Simulation summary

With r2SCAN+rVV10, we obtain for EtOH adsorbed on Mo(110), with half a layer of O in threefold hollows (2×1) (coverage 0.89 per nm², intact) a shortest bond from adsorbate O to surface Mo of 2.37 Å, a largest change in C-O bond length on adsorption of 0.043 Å and a largest change in O-H bond length on adsorption of 0.014 Å.